Calculated properties

compound; space group; system; expt.; theory; remark; result
β-quartz SiO₂; -; -; SiO2 (amorphous): electron mass = 0.5 m_e (film, tunnelling effective mass, thermally grown thin oxide, Fowler-Nordheim tunnelling); PBE+D3(BJ); -; effective mass of electrons 0.53 mₑ
Bi₂SnSr; I4/mmm, No. 139; uniaxial [110] strain of -1.6%; -; PET-OMAD-S (machine-learned potential); -; "elastic strain energy 1.348 meV per atom; axial stress under uniaxial loading (tensile positive) -0.921 GPa"
Al₂InAs₃; P3m1, No. 156; -; -; PBE0@PBE; -; calculated electronic band gap 2.20 eV
HfSiC₂; R3m, No. 160; -; -; PET-OMAD-S (machine-learned potential); doubtful: the cell is unstable against strain in DFT; "G_VRH 54.03 GPa; E_VRH 146.2 GPa; C11 285.1 GPa; C12 94.36 GPa; C13 100.5 GPa; C33 334.7 GPa"
La2Ti2O7; Cmc21; -2.4% uniaxial strain along [010]; -; GGA-PBEsol; -; "elastic strain energy 4.414 meV per atom; axial stress under uniaxial loading (tensile positive) -4.721 GPa"
ZnMgTe₂; P-4m2, No. 115; (001) biaxial strain, ε = +2%; -; GGA-PBE; -; volume 32.3 A^3/atom
KLaZr2O6; I-42m; +1.2% biaxial strain in the (001) plane; -; HSE06@PBE; -; calculated electronic band gap 5.50 eV
AlIn₅P₂As₄; Cm, No. 8; -; -; TPSS; -; calculated direct band gap 0.216 eV
Pd₄GeSi₃; Cmc2₁, No. 36; -; -; GGA-PBE; -; ΔE_f -0.49 eV atom⁻¹
CsRbCl2; P4/mmm; +2% biaxial strain in the (001) plane; -; PET-MAD-S 1.6 (machine-learned potential); -; "elastic strain energy 3.767 meV per atom; average in-plane stress (tensile positive) 0.878 GPa"
Sn₄S₅Se₃; Pm, No. 6; ordering with Pm symmetry, 54% of pairs unlike; -; PBE+D3(BJ); -; ΔE_f -0.46 eV atom⁻¹
GeBi3SbTe7; P3m1; -2.25% biaxial strain in the (0001) plane, other dimensions held; -; LDA; -; m_h* (harmonic average over directions) 0.051 mₑ
Bi; P4/nmm; at 4.5 GPa; Bi (R-3m) at ambient pressure: density = 9747 kg/m³; GGA-PBE; -; "unit-cell edge length a 4.393 angstrom; c lattice constant 3.282 angstrom; crystal density 10.96 g/cm^3; mean nearest-neighbour distance 3.206 angstrom; minimum first-shell distance around Bi 3.206 angstrom; longest Bi bond length in the first coordination shell 3.282 angstrom"
NbP; I4₁md, No. 109; (110) biaxial strain, ε = +1.5%; -; SevenNet-0 (machine-learned potential); -; "elastic strain energy 6.257 meV per atom; average in-plane stress (tensile positive) 3.991 GPa"
GaInSeTe; Cm, No. 8; -; -; optB88-vdW; -; DOS near E_F (about ±0.4 eV) 0.408 states/eV per atom
half-Heusler HfPdSn; F-43m; -; -; PET-MAD-S 1.6 (machine-learned potential); -; "G_VRH 61.27 GPa; E_VRH 157.8 GPa; C11 188.3 GPa; C12 91.33 GPa; C44 71.67 GPa; ν_VRH 0.287"